Calculated properties

LAK predicts that Hf2SnSiO8 (I-4m2) (remark: doubtful) has a hole mass (harmonic mean over directions) of 3.596 m_e.

PET-OMat-S (machine-learned potential) predicts that TaNb3Se6 (Pm) (+2% biaxial strain in the (001) plane) has a volume of 21.3 Å³/atom.

DFT (PBE) predicts that LiBaBi (P-62m) (-1% uniaxial strain along [0001]) has a mean transverse strain of 0.352 %.

DFT (r2SCAN) predicts that Al2NbRu4Ti (P4/mmm) (+2% biaxial strain in the (001) plane) has a density of states within about 0.2 eV of the Fermi level of 0.609 states/eV per atom, an energy relative to the unstrained cell of 14.12 meV/atom and a mean in-plane stress, positive in tension of 8.020 GPa.

PET-MAD-S 1.6 (machine-learned potential) gives polar orthorhombic HfO2 (Pca2_1) (+2% uniaxial strain along [100]) an energy relative to the unstrained cell of 4.004 meV/atom and a uniaxial stress, positive in tension of 5.591 GPa.

DFT (PBEsol) gives W3Al (Pm-3n) (on the lattice of V3Al) a bulk modulus of 435 GPa.

PW91 predicts that MgO4Sn3 (Pm) has a hole mass (harmonic mean over directions) of 0.928 m_e.

PBE+D3(BJ) predicts that Ga4TeSe3 (P3m1) (-0.5% biaxial strain in the (0001) plane) has a computed smallest direct gap of 0.567 eV.